Computed values

[HSE06] beta-Si3N4, tantalum dopant on a silicon site, overall spin moment 0 μB when the defect charge is -1, 1 μB when it is -2 (remark: the spin is unsure; such energies were too low in their lab check): vertical excitation energy from the defect level to the CBM, initial charge state -2 = 1.46 eV, vertical photoluminescence energy for hole capture at charge -2 = 4.30 eV
[harmonic transition-state theory on rev-vdW-DF2] Al(CH3)BrCl* dissociation to Al(CH3)Br* + Cl* on the (110) face of the γ phase of TiAl, Al-terminated (remark: this method missed its lab check on barriers): log10(kf/s⁻¹) at 200 °C = 10.6, log10(kf/s⁻¹) at 300 °C = 11.0, log10(kf/s⁻¹) at 400 °C = 11.2, log10 of the reverse rate constant in s⁻¹ at 300 °C, per site at unit coverages = 12.1, log10 of the reactive sticking coefficient at 300 °C = 0.0